When the reaction [C6H5N]H* + ZrCp(NMe2)3 → [C6H5N]Zr(C5H5)(NMe2)2* + HNMe2 (ZrCp(NMe2)3 = (cyclopentadienyl)tris(dimethylamido)zirconium) at a full inhibitor layer of aniline (bound by aniline + OH* → C6H6N* + H2O; 4.2 per nm²) on amorphous HfO2 with 6.7 OH per nm² (1.19 nm² cell, gas at 10 Pa) is calculated with transition-state theory on rev-vdW-DF2//r2SCAN+rVV10 (remark: not checked against measurements; from a constrained structure, not a true saddle; one patch of a glass that a learned potential made; with estimated vibrations), the log10 of the rate constant of the reaction from the adsorbed state in s⁻¹ (250 °C) is -25.3. We ran transition-state theory on ωB97M-V//r2SCAN+rVV10 on the reaction O-[C3H9Si]* + Cu(hfac)2 → O-Cu(hfac)* + [C3H9Si]hfac (Cu(hfac)2 = bis(hexafluoroacetylacetonato)copper) at a full inhibitor layer of (dimethylamino)trimethylsilane (bound by SiMe3(NMe2) + H* → SiC3H9* + C2H7N; 0.7 per nm²) on methyl-functionalized amorphous SiO₂ (model of SiOCH) with 2.8 Si-CH₃/nm² and 1.4 OH/nm² (1.45 nm² slab cell, gas phase at 10 Pa) (remark: not checked against measurements; an unconfirmed saddle; crowded by its periodic images; one patch of a glass that a learned potential made; the slab may have a lower form; with estimated vibrations) and found that its log10 of the rate constant of the reaction from the adsorbed state in s⁻¹ (250 °C) is -6.3.